First-principles data

cubic zinc(II) sulfide, vacancy–Ag defect pair ($\mathrm{V_{Zn}}$–$\mathrm{Ag_{Zn}}$) | hybrid DFT (HSE06) (remark: Ag_Zn–v_Zn can rearrange into a lower defect; shallow levels aren't counted) | lowest stable charge state -3 e
monoclinic HfO2 (P21/c), Mg on Hf's site next to Sn on Hf's site | hybrid DFT (HSE06) (remark: shallow levels aren't counted) | lowest stable charge state -4 e